Crystal, Symmetry, Method, Remark, net spin moment [μB/atom]
BiF3, Fm-3m, r2SCAN+rVV10, -, 0.00
Ga2MgSe4, R-3m, r2SCAN+rVV10, -, 0.00
CaIn3, Pm-3m, DFT (r2SCAN), -, 0.00
Pb3O5C, Pnma, DFT (r2SCAN), -, 0.00
Tl2GeSe3, P-1, r2SCAN+rVV10, -, 0.00
K2MoO6C, C2, DFT (r2SCAN), -, 0.00
RbGaO2, P-62c, DFT (r2SCAN), -, 0.00
NaPrF4, P3, r2SCAN+rVV10, 4f moments left out, 0.00